Calculated properties

crystal & symmetry & theory & r²SCAN intrinsic SHC for a spin current polarized along its flow direction [ħ/e S/cm] & spin-Hall conductivity (SHC) at the r²SCAN level [ħ/e S/cm] \\
\hline
LaGeBi & Cmcm & r2SCAN, intrinsic part, bands filled at 300 K & 58 & -185 \\